Computed values

Q: What does r2SCAN+rVV10//rev-vdW-DF2 give for CCHC on Al-terminated Al3Ti(110) (remark: the same calculation in rev-vdW-DF2 missed its lab check)?
A: The formation energy (against CH4(g) and H2(g)) is 4.58 eV.

Q: What does RPBE//rev-vdW-DF2 give for AlH3F on Al-terminated RuAl(100) (remark: the same calculation in rev-vdW-DF2 missed its lab check)?
A: The formation energy (against Al(s), HF(g) and H2(g)) is -3.01 eV.

Q: What does RPBE//rev-vdW-DF2 give for TaH2Cp2 adsorbed on Si-terminated TaSi2(10-12) (remark: the same calculation in rev-vdW-DF2 missed its lab check)?
A: The formation energy (against Ta(s), CH4(g) and H2(g)) is 11.72 eV.

Q: What does HSE06 give for O at an interstitial site in amorphous In-Ga-Zn oxide (In:Ga:Zn = 5:1:6 at. ratio) (at a site where it rests at charge 0 as a peroxide ion, with O bonded to Ga at 1.88 Å, In at 2.37 Å, and O bonded to Zn at 2.01 Å, Zn at 2.12 Å, In at 2.36 Å, Fermi level at the conduction band minimum, against ½O2) (remark: a learned potential made the glass; not checked against measurements, and a related check on crystals missed; one site in one model; includes a lasting rearrangement of the glass)?
A: The formation energy (charge -2) is -0.44 eV.

Q: What does rev-vdW-DF2 give for ring-C6 adsorbed on Mo(321) (ring-C6: a ring of bare carbon atoms) (remark: this method missed its lab check)?
A: The formation energy (against CH4(g) and H2(g)) is 8.22 eV.

Task: estimate the r2SCAN+rVV10//rev-vdW-DF2 result for CH3NC(CH3)(O)NCH3 adsorbed on Ru(0001) (remark: the same calculation in rev-vdW-DF2 missed its lab check).
Answer: formation energy (against CH4(g), NH3(g), H2O(g) and H2(g)) 3.46 eV

Q: What does RPBE//rev-vdW-DF2 give for adsorbed CHCCHC on Ir(211) (remark: the same calculation in rev-vdW-DF2 missed its lab check)?
A: The formation energy (against CH4(g) and H2(g)) is 5.44 eV.

Q: What does rev-vdW-DF2 give for Ti(N(CH3)2)2Cl adsorbed on Si-terminated C54-TiSi2(111) (remark: this method missed its lab check; some starts fell apart, so it may be short-lived)?
A: The formation energy (against Ti(s), CH4(g), NH3(g), HCl(g) and H2(g)) is -0.20 eV.

Task: estimate the HISS result for an N vacancy close to the interface between SiO2 and the underlying Si3N4 (5.8 Å inside amorphous Si3N4 from interface 1, site with 3 bonds to Si, E_F set at E_V of amorphous Si3N4, exchange with N2 molecules) (remark: one site in one model; probably a metastable form; not checked against measurements).
Answer: formation energy (charge -1) 6.25 eV

Q: What does rev-vdW-DF2 give for adsorbed CH3O on Co(0001) (remark: this method missed its lab check)?
A: The formation energy (against CH4(g), H2O(g) and H2(g)) is 0.34 eV.

Task: estimate the DD-PBE0 result for an interstitial H2O (molecular or as 2 OH) in a-In-Ga-Zn-O with In:Ga:Zn = 1:1:2 (at a site beside a void where it rests at charge 0 as two hydroxyls, with O bonded to Ga at 1.85 Å, Zn at 2.07 Å, and O bonded to Zn at 2.03 Å, In at 2.19 Å, Zn at 2.44 Å, Fermi level at the conduction band minimum, against water vapour) (remark: a learned potential made the glass; not checked against measurements, and a related check on crystals missed; without dispersion; one site in one model).
Answer: formation energy (charge 0) -1.03 eV

Task: estimate the rev-vdW-DF2 result for CH2 on the Si/Ti-terminated (0001) surface of Ti5Si3 (remark: this method missed its lab check; the program warned about an electronic state).
Answer: formation energy (against CH4(g) and H2(g)) -0.05 eV